{"compound": "tetragonal RbNa2TaSe4", "space_group": "I-42m, no. 121", "system": "under an applied pressure of 4 GPa", "method": "HSE06", "computed direct gap E_g,dir [eV]": 2.839}
{"compound": "AlBAs2", "space_group": "R3m", "system": "at 10 GPa", "method": "HSE06", "computed energy gap [eV]": 0.9}
{"compound": "A15 V3Pb", "method": "HISS", "remark": "without LO-TO splitting", "maximum zone-center phonon frequency (no LO-TO splitting) [cm^-1]": 276}
{"compound": "pyrite-type ruthenium disulfide", "system": "under an applied pressure of 6 GPa", "method": "GGA-PBEsol", "remark": "without LO-TO splitting", "maximum zone-center phonon frequency (no LO-TO splitting) [cm^-1]": 456}